Computed values

[CHGNet 0.3.0 (machine-learned potential)] AsBiO₄ (Cmcm, No. 63): lowest optical phonon at the zone centre (negative if imaginary) = -102.0 cm⁻¹
[DFT (PBE)] SrMg (Pm3̄m, No. 221): volume = 37 Å³ per atom
[DFT (PBEsol)] corundum-type In2O3 (R-3c), +1.5% biaxial strain in the (0001) plane: mean electron effective mass = 0.14 electron masses [observed: unstrained In2O3 (Ia-3): electron mass 0.3 m_e (density-of-states)]
[DFT (PBEsol)] Zr₅TiN₆ (C2/m, No. 12), [001] axis strained uniaxially by +1.5%: lattice constant a = 10.02 Å, lattice constant b = 4.506 Å, lattice constant c = 6.469 Å, density = 7.060 g/cm³, mean distance to the nearest neighbour = 2.232 Å, shortest distance from N to its first shell of neighbours = 2.214 Å
[r2SCAN meta-GGA] HfZrO4 (P-4m2), +4.5% shear strain between [001] and [110]: energy relative to the unstrained cell = 1.607 meV/atom, shear stress = 1.096 GPa
[DFT (PBEsol)] Ca₂TiMnO₆ (Fm3̄m, No. 225) (remark: not the ground state; doubtful): hole mass (harmonic mean over directions) = 2.578 m_e
[DFT (PBE)] Li₂NbOsO₆ (R3, No. 146): volume = 11 Å³ per atom
[PET-OMAD-S (machine-learned potential)] Ti6ZnSn (P-6m2): bulk modulus = 117 GPa